Task: estimate the DFT-r2SCAN result for the (11-20) face of Cs2O in R-3m (8.5 Å film) (remark: doubtful: it includes the strain energy of another functional's geometry).
Answer: surface energy 0.19 J/m²